crystal & symmetry & method & highest zone-centre vibration of the computed cell [cm⁻¹] \\
\hline
ordered Mg$_{0.25}$Hg$_{0.75}$Te & P$\bar{4}$3m, no. 215 & HSE06 & 241.5 \\